gallium nitride, fluorine–arsenic defect pair (F_{i}–As_{N}), charge 0, spin 1/2, about Cs symmetry, nucleus: As with 1 F at 2.15 Å and 4 Ga at 2.30 to 2.40 Å, part of the defect and with the most spin / HSE06 (remark: this charge is never the stable one; the isotropic part lacks core polarization; in a test radical the isotropic part was over 25% off the all-electron value) / isotropic hyperfine coupling to arsenic-75: 51.1 MHz / axial hyperfine interaction parameter b for ⁷⁵As (where A∥ = a + 2b): 172 MHz
zinc-blende GaAs (F-43m), Si on As's site next to Si on As's site, charge -1, spin 1/2, about C2v symmetry, nucleus: As with 4 Ga at 2.45 to 2.46 Å, 4.01 Å from the atom with the most spin, mean of 2 alike / HSE06 (remark: probably depends on the cell's size; rough, as it's sensitive to the k-mesh; the isotropic part lacks core polarization; in a test radical the isotropic part was over 25% off the all-electron value) / isotropic hyperfine coupling to arsenic-75: -10.6 MHz / axial hyperfine interaction parameter b for ⁷⁵As (where A∥ = a + 2b): 6.57 MHz
4H-silicon carbide, boron–arsenic defect pair (B_{C}–As_{Si}), 4H polytype, charge +1, spin 1/2, on the quasi-cubic site of C and the quasi-cubic site of Si, about C1 symmetry, nucleus: As with 3 C at 1.93 Å and 1 B at 1.94 Å, part of the defect, 1.94 Å from the atom with the most spin / PBEsol on HSE06 geometries (remark: probably depends on the cell's size; the isotropic part lacks core polarization; in a test radical the isotropic part was over 25% off the all-electron value) / isotropic hyperfine coupling to arsenic-75: -28.4 MHz / axial hyperfine interaction parameter b for ⁷⁵As (where A∥ = a + 2b): -1.04 MHz
rutile GeO2 (P42/mnm), As on Ge's site next to N on O's site, charge +1, spin 1/2, about Cs symmetry, nucleus: As with 5 O at 1.81 to 1.86 Å and 1 N at 1.88 Å, part of the defect, 1.88 Å from the atom with the most spin / DD-PBE0 on HSE06 geometries (remark: the isotropic part lacks core polarization) / isotropic hyperfine coupling to arsenic-75: -103 MHz / axial hyperfine interaction parameter b for ⁷⁵As (where A∥ = a + 2b): -4.20 MHz